| formula | symmetry | method | ΔH_f [eV/atom] |
|---|---|---|---|
| Ti3MoAs4 | P-3m1 | r2SCAN | -0.8 |
| SrLa2Ru | P-3m1, no. 164 | r2SCAN | -0.2 |
| Pb(N3)Cl | P2_1/m, no. 11 | r2SCAN | -0.1 |
| Eu3Ta2N6 | I4/mmm, no. 139 | r2SCAN | -1.4 |
| Sc3IrIn3Si2 | P-62m, no. 189 | r2SCAN | -0.6 |
| Rb3Dy3ZrS8 | R-3m, no. 166 | r2SCAN+rVV10 | -2.1 |
| Mg3HfZr12 | P4/mmm, no. 123 | r2SCAN | 0.0 |
| MgTiIrIn | P4mm | r2SCAN | -0.5 |
| Ti2PdAs2 | P63/mmc | r2SCAN | -0.7 |
| CoInSb | F-43m, no. 216 | r2SCAN | 0.0 |
| IrPd2Al2 | Cmmm, no. 65 | r2SCAN | -0.9 |
| Ca2In3Ga | Pmm2 | r2SCAN | -0.5 |
| Ag2Au3Al | Cmmm, no. 65 | r2SCAN | -0.2 |
| Ca5Ge2Si | I4/mcm | r2SCAN | -0.7 |
| SrLaB12 | Fm-3m, no. 225 | r2SCAN | -0.6 |
| Ti2TaPd | P4/mmm, no. 123 | r2SCAN | -0.3 |